DFT results

* Se<sub>8</sub>SiTa<sub>4</sub> (space group F-43m, cubic), (001) surface plane, 10.3 Å thick: HSE06 electron affinity χ 4.02 eV
* S<sub>7</sub>SeZr<sub>4</sub> (space group Cm, monoclinic), 2D form, 3-layer slab: rVV10 electron affinity χ 5.46 eV
* HgSTe<sub>3</sub>Zn<sub>3</sub> (space group Amm2, orthorhombic), (010) surface plane, 17.0 Å thick: HISS electron affinity χ 4.67 eV
* Te<sub>2</sub>W, Te-site Se in a sheet, 4.17% Se doping: LDA electron affinity χ 3.91 eV
* S<sub>3</sub>TeW<sub>2</sub>, S-site Se (site 2 of 3) in a sheet, 16.7% Se doping: WC (remark: doubtful) electron affinity χ 4.28 eV
* wurtzite CdTe, (10-10) surface plane, 15.8 Å thick: r2SCAN+rVV10 electron affinity χ 4.03 eV; vs experiment: CdTe (cubic, F-43m): electron affinity = 4.28 eV
* O<sub>3</sub>SrZr (space group C2/c, monoclinic), (110) surface plane, 11.1 Å thick: r2SCAN electron affinity χ 2.07 eV
* Hf<sub>3</sub>Se<sub>4</sub>Te<sub>2</sub> (space group C2/m, monoclinic), 2D form, 2-layer slab: rVV10 electron affinity χ 5.01 eV
* Pb<sub>3</sub>S<sub>2</sub>Se (space group P2<sub>1</sub>/m, monoclinic), (010) surface plane, 8.4 Å thick: WC electron affinity χ 3.24 eV
* AgBiCl<sub>6</sub>Rb<sub>2</sub> (space group I4/m, tetragonal), (100) surface plane, 3.7 Å thick: LDA electron affinity χ 5.41 eV
* Br<sub>5</sub>Cs<sub>2</sub>Li<sub>3</sub> (space group C2/m, monoclinic), (010) surface plane, 6.5 Å thick: r2SCAN electron affinity χ 1.21 eV
* CdZnO2 (space group Cmc21), (010) surface, 19.0 Å film: BEEF-vdW electron affinity χ 5.53 eV